DFT results

Q: What does r2SCAN meta-GGA give for Ir4Ga8B (space group I41/acd)?
A: The ⟨ε_2^inter⟩ (800–2500 nm) is 12.

Q: What does r2SCAN meta-GGA give for Ti2CoCu (space group P4/mmm)?
A: The orbital-resolved DOS at E_F for Ti 3d (eV⁻¹ per Ti atom) is 0.61, the orbital-resolved DOS at E_F for Co 3d (eV⁻¹ per Co atom) is 0.24 and the orbital-resolved DOS at E_F for Cu 3d (eV⁻¹ per Cu atom) is 0.10.

Task: estimate the r2SCAN meta-GGA result for Cu5SnP (space group P4/mmm).
Answer: intraband plasma frequency 5.61 eV, Fermi-surface rms average of v_F 8.19 ×10⁵ m/s, ρλ 13.5 ×10⁻¹⁶ Ω m², lowest plasma frequency ω_p 5.10 eV, maximum plasma frequency 5.85 eV and resistivity–mean free path product along the best axis 12.9 ×10⁻¹⁶ Ω m²

Task: estimate the r2SCAN meta-GGA result for ordered MgIn0.5Al0.5 (space group P4/mmm).
Answer: average Bader charge of Mg 1.46 e, average Bader charge of In -1.24 e and average Bader charge of Al -1.67 e

Q: What does r2SCAN meta-GGA give for Y4ZrAg5 (space group P4/mmm)?
A: The resistivity–mean free path product along the worst axis is 22.2 ×10⁻¹⁶ Ω m² and the transport spin polarisation is -23 %.

Q: What does r2SCAN+U give for SrZnNi(PO4)2 (space group P-1)?
A: The EFG V_zz (Sr) is -7.09 ×10²¹ V/m², the EFG asymmetry (Sr) is 0.86, the size of the Sr NMR quadrupolar coupling C_Q is 52.3 MHz, the highest Sr NQR frequency is 8.17 MHz, the EFG V_zz (Zn) is -6.10 ×10²¹ V/m² and the EFG asymmetry (Zn) is 0.44.

Q: What does r2SCAN+U give for Mn(PO4)F (space group P21/c)?
A: The P–O nearest-neighbor distance is 1.52 Å, the Mn–O nearest-neighbor distance is 1.81 Å and the Mn–F nearest-neighbor distance is 1.88 Å.

Q: What does r2SCAN meta-GGA give for Fe6Zn2CN (space group C2/m)?
A: The atomic volume is 11.2 Å³/atom.

Q: What does r2SCAN meta-GGA give for Nb2Co3Ga (space group P63/mmc)?
A: The Curie transition temperature is 983 K, the mean-field transition temperature T_MF is 1590 K, the Curie-Weiss temperature θ_CW is 1590 K and the magnon bandwidth is 597 meV.

Task: estimate the r2SCAN+rVV10 result for Y3SnSe2 (space group C2/c).
Answer: reflectance at 450 nm 36 %, reflectance at 550 nm 35 %, reflectance at 633 nm 34 % and reflectance at 650 nm 34 %

Task: estimate the r2SCAN meta-GGA result for Li6HfZr2N6 (space group P-31m).
Answer: r2SCAN band gap without spin-orbit coupling 2.16 eV

Q: What does r2SCAN+rVV10 give for TlCuPuSe2S (space group P21/m)?
A: The atomic volume is 26.0 Å³/atom.

Task: estimate the r2SCAN shifted to the HSE06 gap result for Cs2SF6 (space group P-3m1).
Answer: ordinary refractive index at 589 nm 1.70 and refractive index n_c at 589 nm 1.69

Task: estimate the r2SCAN+U result for Mg4Mn5Te3O18 (space group C2/c).
Answer: atomic volume 11.9 Å³/atom

Task: estimate the r2SCAN meta-GGA result for SrRhGa11 (space group C2/m).
Answer: Rh 4d orbital occupancy per atom 8.4, DOS-weighted average of E − E_F over occupied Rh 4d states -2.90 eV, Ga 4s orbital occupancy per atom 1.1, DOS-weighted average of E − E_F over occupied Ga 4s states -5.83 eV, Ga 4p orbital occupancy per atom 2.0 and DOS-weighted average of E − E_F over occupied Ga 4p states -4.05 eV

Task: estimate the r2SCAN meta-GGA result for Ba3Sc2O6 (space group I4/mmm).
Answer: Ba 5p orbital occupancy per atom 5.9, centroid of the occupied Ba 5p PDOS (E_VBM = 0) -10.95 eV, Sc 3d orbital occupancy per atom 1.3, centroid of the occupied Sc 3d PDOS (E_VBM = 0) -2.10 eV, O 2p orbital occupancy per atom 5.2 and centroid of the occupied O 2p PDOS (E_VBM = 0) -1.66 eV

Q: What does r2SCAN+rVV10 shifted to the HSE06 gap give for C7H8N2OS2 (space group P-1)?
A: The zero-frequency electronic refractive index is 2.03, the optical permittivity ε_opt is 4.14, the n(589 nm) is 2.26, the optical birefringence (λ → ∞) is 0.898, the birefringence at 589 nm is 1.340 and the direct optical absorption onset E_onset at 1 μm⁻¹ is 2.91 eV.

Task: estimate the r2SCAN+rVV10 result for YSbTe (space group Pnma).
Answer: centroid of the occupied Te 5s PDOS (E_VBM = 0) -11.41 eV, Te 5p orbital occupancy per atom 4.5 and centroid of the occupied Te 5p PDOS (E_VBM = 0) -2.94 eV

Task: estimate the r2SCAN meta-GGA result for Li2Sc2TiS6 (space group C2/m).
Answer: size of the Sc NMR quadrupolar coupling C_Q 3.22 MHz, highest Sc NQR frequency 0.681 MHz, EFG V_zz (Ti) -1.40 ×10²¹ V/m², EFG asymmetry (Ti) 0.37, size of the Ti NMR quadrupolar coupling C_Q 8.38 MHz and highest Ti NQR frequency 1.77 MHz

Q: What does r2SCAN with spin–orbit coupling give for SbO2H5Cl6 (space group C2/c)?
A: The magnitude of the valence-band spin splitting is 0.00 meV, the valence-band linear Rashba/Dresselhaus spin-splitting coefficient is 0.00 eV Å, the spin splitting of the conduction band is 0.00 meV and the k-linear conduction-band spin-splitting coefficient is 0.00 eV Å.

Task: estimate the r2SCAN+rVV10 result for Na2InGaTe4 (space group I-4).
Answer: DOS effective mass m_d* of the conduction band 0.24 m₀, N_C (300 K) 2.9e+18 cm⁻³, energy distance from the lowest conduction band to the next 0.74 eV, m_h 0.58 m₀, density-of-states mass m_d* for holes 0.59 m₀ and effective density of states for holes at T = 300 K 1.1e+19 cm⁻³

Task: estimate the r2SCAN meta-GGA result for Na2Al2O(BO3)2 (space group Cc).
Answer: formation enthalpy -2.78 eV per atom

Q: What does r2SCAN meta-GGA give for Mg2ZrZn6 (space group P6/mmm)?
A: The intraband plasma frequency is 5.74 eV, the Fermi-surface rms average of v_F is 6.42 ×10⁵ m/s, the ρλ is 10.4 ×10⁻¹⁶ Ω m², the lowest plasma frequency ω_p is 5.06 eV, the maximum plasma frequency is 6.90 eV and the resistivity–mean free path product along the best axis is 6.91 ×10⁻¹⁶ Ω m².

Q: What does r2SCAN meta-GGA give for TiRhP (space group Pnma)?
A: The shear modulus is 110 GPa, the modulus of elasticity in tension is 283 GPa, the Poisson ratio (ν) is 0.29, the mass density is 7.36 g/cm^3, the bulk modulus B is 221 GPa and the A_U is 0.12.